Simulation summary

## ZrWIr6 (space group P4/mmm, No. 123)
PET-OMat-S (machine-learned potential) results
V/N: 15.3 Å3/atom

## YScCd (space group I4mm)
SevenNet-l3i5 (machine-learned potential) results
elastic stiffness constant C44: 22.52 GPa
Hill-averaged Poisson ratio: 0.334
longitudinal wave velocity of the polycrystalline aggregate: 3.413 km s⁻¹
polycrystalline transverse sound velocity: 1.705 km s⁻¹
ΘD (elastic): 193.4 K

## ScRhGaAl4 (space group P4/mmm, No. 123)
HSEsol+SOC results
V/N: 16.4 Å3/atom

## LaPd4Zn (space group Cmmm, No. 65), biaxial ε∥ = -4.5%, (100) plane
DFT-PBEsol results
mean density of states in a window of roughly ±0.2 eV centred on EF: 0.366 states/eV per atom
E_strained − E_unstrained: 52.95 meV per atom
mean in-plane stress σ∥ (positive = tensile): -10.88 GPa

## TaNi6Al (space group P4/mmm, No. 123)
r²SCAN+rVV10 results
V/N: 11.4 Å3/atom

## RbMgCl3 (space group Pm-3m), +1% biaxial strain in the (110) plane, other dimensions held
DD-r²SCANH results
calculated electronic band gap: 7.80 eV

## ScAg4Al (space group F-43m, No. 216)
DFT-HSE06 results
V/N: 18.8 Å3/atom

## Tl3TeCl (space group C2/m, No. 12)
r²SCAN+rVV10 results
calculated electronic band gap: 0.62 eV

## Cd4SnSiO8 (space group P2/m, No. 10)
HISS results
remark: doubtful: the cell and its end members may not have kept one structure
formation energy referenced to the Pbam phases of Cd2SnO4 and Cd2SiO4: 24.03 meV per atom

## HfRh2Cu (space group P4/mmm, No. 123)
r²SCAN+SOC results
V/N: 14.6 Å3/atom

## Sn2OH2 (space group C2/m, No. 12)
mBEEF results
remark: doubtful: it includes the strain energy of another functional's geometry
ΔEf: -0.25 eV/atom

## Zr2VN (space group Immm, No. 71)
LAK results
calculated electronic band gap: 0.00 eV

## Nb2C (diniobium carbide) (space group P-3m1, No. 164), -1.2% uniaxial strain parallel to [0001]
PBEsol+DMFT results
highest long-lived on-site d-electron moment in the paramagnetic (PM) phase: 0.000 Bohr magnetons
largest instantaneous d-electron local moment: 1.682 Bohr magnetons
quasiparticle mass enhancement factor m*/mb: 1.076

## HfTi2V6Mn3 (space group Immm), -3.6% biaxial strain in the (001) plane
DFT-HSE06 results
calculated electronic band gap: 0.00 eV

## PdNiIn2 (space group Fm-3m, No. 225)
BEEF-vdW results
mean density of states in a window of roughly ±0.2 eV centred on EF: 0.426 states/eV per atom
average Fermi velocity: 8.389 10⁵ m/s
polycrystalline shear modulus in the Voigt-Reuss-Hill approximation: 28.50 GPa
Hill-averaged Young's modulus: 78.24 GPa
elastic stiffness constant C11: 121.6 GPa
elastic stiffness constant C12: 92.92 GPa

## Mg2Ga3AlO8 (space group R3m, No. 160), -2.25% (0001) biaxial strain, out-of-plane dimension fixed
DFT-r2SCAN results
E_strained − E_unstrained: 15.95 meV per atom
mean in-plane stress σ∥ (positive = tensile): -11.86 GPa

## D0a TiCu3, -1.5% uniaxial strain parallel to [100]
DFT-r2SCAN results
lowest ω_opt(Γ) (< 0 if imaginary): 118.1 cm-1

## HfTiVN3 (space group Imm2, No. 44)
DFT-r2SCAN results
mean density of states in a window of roughly ±0.2 eV centred on EF: 0.513 states/eV per atom

## InAl4P2Sb3 (space group Cm, No. 8)
DFT-r2SCAN results
ΔEf: -0.38 eV/atom

## Cu2NiSiO4 (space group P2/m, No. 10)
PBEsol+U results
remark: doubtful
reciprocal of the direction-averaged inverse hole effective mass: 1.997 m_0

## ScSi2 (space group Cmcm)
DFT-r2SCAN results
electrical resistivity at 300 K: 16.9 micro-ohm cm

## WMo2S5Se (space group P3m1)
vdW-DF2 results
ΔEf: -0.84 eV/atom

## Au3Cu2Ag (space group C2/m, No. 12)
PET-MAD-S 1.6 (machine-learned potential) results
ΘD (elastic): 190.1 K

## Ga4AlN5 (space group R3m, No. 160)
DFT-PBEsol results
compression modulus: 191 GPa

## MnZn2CoSe4 (space group P-42m), +1.5% uniaxial strain along [001]
DFT-r2SCAN results
net magnetization: 1.00 μ_B/atom

## CdGa4P4Se (space group R3m, No. 160)
vdW-DF-cx results
V/N: 22.2 Å3/atom

## K3Cu3P2 (space group R-3m), at 2 GPa
DFT-r2SCAN results
remark: without LO-TO splitting
top zone-centre optical mode: 386 cm-1

## CaHfGeO5 (space group C2/c, No. 15)
DFT-HSE06 results
V/N: 13.4 Å3/atom

## NiFe5 (space group P2/m)
BEEF-vdW results
net magnetization: 2.25 μ_B/atom

## MnFe3 (space group Pm-3m, No. 221)
DFT-PBEsol results
remark: doubtful
ΔEf: 0.04 eV/atom

## ZrGa2 (space group P6/mmm, No. 191)
SOGGA results
calculated electronic band gap: 0.00 eV

## VFe4Pd (space group F-43m, No. 216)
MACE-MPA-0 (machine-learned potential) results
polycrystalline shear modulus in the Voigt-Reuss-Hill approximation: 93.09 GPa
Hill-averaged Young's modulus: 237.1 GPa
elastic stiffness constant C11: 274.6 GPa
elastic stiffness constant C12: 124.1 GPa
elastic stiffness constant C44: 107.3 GPa
Hill-averaged Poisson ratio: 0.273